Computed values

- CuGaMn(11-20) (P6<sub>3</sub>/mmc), film thickness 8.2 Å: HSE06 work function 4.56 eV
- NiSiZr(100) (Imm2), film thickness 7.8 Å: HSE06 work function 4.23 eV
- InPtSr(001) (P2<sub>1</sub>3), film thickness 7.0 Å: HISS work function 3.80 eV
- Al<sub>3</sub>Pt<sub>4</sub>Zn(100) (I4/mmm), film thickness 4.0 Å: r2SCAN work function 4.81 eV
- AlGe<sub>2</sub>InSr(11-20) (P3m1), film thickness 6.5 Å: optB88-vdW work function 4.03 eV
- AgCuW, (100)-oriented film, roughly 11 Å in thickness, outermost Ag sites occupied by Au: r2SCAN work function 4.55 eV
- Ta2VRu5 (Pbam), (100) surface, 8.0 Å film: r2SCAN+SOC work function 4.16 eV
- CuIn<sub>4</sub>Pt<sub>2</sub>(10-11) (R-3m), film thickness 11.0 Å: BEEF-vdW work function 4.17 eV
- Ti2Ni3Si4 (P-3m1), (11-20) surface, 7.6 Å film: HSE12s work function 4.43 eV
- Al<sub>2</sub>Ir<sub>2</sub>NiRu<sub>3</sub>, (110)-oriented film, around 8 Å in thickness, indices relative to the ordered structure's axes, outermost Al exchanged for Ti: HSE03 work function 4.88 eV
- Al<sub>2</sub>Cu<sub>4</sub>Ni(010) (Cm), film thickness 5.4 Å: HSEsol work function 4.41 eV
- Mg2Pd4AuBi (R-3m), (11-20) surface, 4.5 Å film: HSE06 work function 4.16 eV
- MoTaW<sub>2</sub>(110) (F-43m), film thickness 6.7 Å: HLE17 work function 5.18 eV
- CaSnZn, (001)-oriented film, around 8 Å in thickness, indices relative to the ordered structure's axes, outermost Ca exchanged for La: HISS+SOC (remark: doubtful: this k-mesh is coarse for a metal) work function 2.47 eV
- HfN (P63/mmc), (10-10) surface, 13.5 Å film: r2SCAN+D3(BJ) work function 3.94 eV [experimental value: HfN (Fm-3m): work function 3.7 eV]
- Au<sub>2</sub>CuPd<sub>2</sub>(110) (C2/m), film thickness 7.1 Å: HSE06 work function 4.77 eV
- C<sub>2</sub>MoW(100) (Imm2), film thickness 4.3 Å: r2SCAN+rVV10 work function 4.49 eV
- Ag<sub>3</sub>Au<sub>4</sub>Pd, (100)-oriented film, ~10 Å thick ({110} of the parent tetragonal lattice), outermost Ag replaced by Cu: PBEsol work function 5.04 eV
- BaCu<sub>2</sub>Sb<sub>2</sub>(100) (P4/nmm), film thickness 9.3 Å: HISS work function 4.07 eV
- FePt<sub>5</sub>Zn<sub>4</sub>(110) (P4/mmm), film thickness 4.0 Å: r2SCAN+rVV10 work function 4.97 eV
- Sc3GeTe2 (Fddd), (001) surface, 12.0 Å film: r2SCAN work function 3.69 eV
- Au<sub>5</sub>Ni, (100)-oriented film, ~13 Å thick ({100} of the parent tetragonal lattice), outermost Au replaced by Cu: HSEsol+SOC (remark: doubtful) work function 4.67 eV
- NiTi(010) (Pnma), film thickness 8.1 Å: LDA work function 4.55 eV
- Co<sub>2</sub>Ti<sub>3</sub>W(101) (P4/mmm), film thickness 11.5 Å: r2SCAN+rVV10 work function 4.18 eV
- MgRu<sub>5</sub>Y<sub>6</sub>(001) (Immm), film thickness 7.2 Å: r2SCAN work function 3.67 eV
- Pd5Ag4Zn (P4/mmm), (110) surface, 8.0 Å film: r2SCAN+D3(BJ)-ATM work function 4.67 eV
- indium monoselenide (InSe), (001)-oriented film, roughly 9 Å in thickness, outermost In sites occupied by Ga: LDA work function 4.67 eV
- N<sub>5</sub>Nb<sub>3</sub>Ti<sub>2</sub>(001) (C2/m), film thickness 9.7 Å: r2SCAN work function 3.14 eV
- GePtSi<sub>2</sub>Zr<sub>2</sub>(100) (Pmn2<sub>1</sub>), film thickness 6.0 Å: PBEsol work function 4.23 eV
- Au<sub>8</sub>Pd<sub>2</sub>Y, (100)-oriented film, with a thickness of about 7 Å, orientation given in the ordered crystal's own axes: MVS work function 4.53 eV
- TiV<sub>5</sub>W<sub>6</sub>(001) (Immm), film thickness 19.5 Å: HSE06 work function 5.04 eV
- Co<sub>3</sub>GaSc<sub>2</sub>(10-10) (P6<sub>3</sub>/mmc), film thickness 8.6 Å: r2SCAN+rVV10 work function 3.63 eV